Calculated properties

compound  space group  theory  energy below which phonons contribute half of the electrical resistivity at 77 K [meV]
La2InGe2  P4/mbm  r²SCAN  9.8
Y3Pd2AgIn3  P-62m  r²SCAN  10
SrPtIn6  P4/mmm  r²SCAN  7.4
YPdAuSi2  I-4m2  r²SCAN  12
Hf  P6_3/mmc  r²SCAN  11
Hf2Nb2Zn  I4/mmm  PBEsol + SOC  12
ScGe3  Cmcm  r²SCAN  15
Nb4GaC2  R-3m  r²SCAN  16
Ta3Ga2  P4/mbm  r²SCAN  13
PdAg7  Fm-3m  r²SCAN  13
HfPdGa  P-62c  r²SCAN  6.2
YAu2  I4/mmm  r²SCAN  8.2